DFT results

r²SCAN+rVV10 gives the reaction HfCl4 → HfCl3* + Cl* at a full inhibitor layer of butanethiol (bound by BuSH + OH* → C4H9S* + H2O; 5.8 per nm²), less one molecule per cell, on hexagonal La₂O₃(0001) surface with a hydroxyl density of 10.0 OH/nm² (1.20 nm² supercell) (remark: other bonds change too; the inhibitors move aside, over an unknown barrier; the slab has a lower form; the surface has many forms, and lower ones may exist) a Bader charge on the reacting La atom in the transition state of 2.10 e, a Bader charge on the reacting O atom in the transition state of -1.31 e, a Bader charge on the reacting Hf atom in the transition state of 2.45 e and a Bader charge on the reacting Cl atom in the transition state of -0.74 e.